Experimentally, AuSn4 (η, Aea2) has a formation enthalpy of -38.7 kJ/mol (273 K). Calculations on eta-AuSn4 (space group No. 68) with PET-MAD-S 1.6 (machine-learned potential) yield an E_f of 0.0 eV per atom.
Calculations on Cd1 Ga2 O6 Sn1 (space group No. 187) with PBEsol+D3(BJ) (remark: doubtful: it includes the strain energy of another functional's geometry) yield an E_f of -1.3 eV per atom.
Calculations on FeTaO4 (space group Cmm2) with PBEsol (remark: not the ground state) yield an E_f of -2.1 eV per atom.
With LDA, we obtain for a free-standing 2D crystal of Se1 Sn1 Te1 (remark: doubtful: it includes the strain energy of another functional's geometry) an E_f of -0.1 eV per atom.
With PBE, we obtain for Al2 Ir1 Li1 (space group No. 225) an E_f of -0.7 eV per atom.
With r2SCAN, we obtain for Al6 Nb1 Ti1 (space group No. 12) (remark: doubtful: it includes the strain energy of another functional's geometry) an E_f of -0.5 eV per atom.
With RPBE, we obtain for Ag2 In1 Lu1 (space group No. 225) an E_f of -0.3 eV per atom.
With PBE, we obtain for CdMgSSe (space group Cm) an E_f of -1.0 eV per atom.
With PBE, we obtain for In1 O7 Sc1 Zn4 (space group No. 194) an E_f of -1.8 eV per atom.
With PBEsol, we obtain for ordered In0.25Al0.75As0.75Sb0.25 (space group No. 46) an E_f of -0.3 eV per atom.
Calculations on In2 Pd1 Pt1 (space group No. 12) with PBEsol (remark: doubtful: it includes the strain energy of another functional's geometry) yield an E_f of -0.3 eV per atom.
With vdW-DF-cx, we obtain for O6 Sc1 Sr2 Ta1 (space group No. 15) (remark: doubtful: it includes the strain energy of another functional's geometry) an E_f of -3.6 eV per atom.
Calculations on ordered CaCd0.5Zn0.5O2 (space group No. 123) with SevenNet-l3i5 (machine-learned potential) yield an E_f of -2.0 eV per atom.
With PBE, we obtain for C1 Hf1 N2 Ti2 (space group No. 156) (remark: doubtful: it includes the strain energy of another functional's geometry) an E_f of -1.4 eV per atom.
Calculations on ordered Mg0.5Zn0.5Al2O4 (space group No. 216) with SevenNet-0+D3(BJ) (machine-learned potential) yield an E_f of -2.9 eV per atom.
With r2SCAN, we obtain for Mn3 Re3 Sn2 (space group No. 6) (remark: doubtful: it includes the strain energy of another functional's geometry) an E_f of 0.3 eV per atom.